DFT results

oxygen vacancy close to the interface between amorphous Al2O3 and (-201) β-Ga2O3, distance from interface 1 into the amorphous Al2O3: 1.1 Å by TASK (remark: one site in one model; shallow levels aren't counted; a lower structure may be missing) -> stable charge with the Fermi level at the VBM of β-Ga2O3 2 e, stable charge with the Fermi level at the CBM of β-Ga2O3 0.00 e
two-atom system of uncharged Cu and Ir in free space, lowest state found, E(AB) − E(A) − E(B) by scalar-relativistic ωB97M-V (remark: not checked against measurements; lacks spin-orbit coupling, which matters here) -> pair potential V(r) at r = 1 Å 156.4 eV, pair potential V(r) at r = 1.1 Å 95.93 eV, pair potential V(r) at r = 1.2 Å 59.09 eV, pair potential V(r) at r = 1.3 Å 36.42 eV, pair potential V(r) at r = 1.4 Å 22.33 eV, pair potential V(r) at r = 1.5 Å 13.46 eV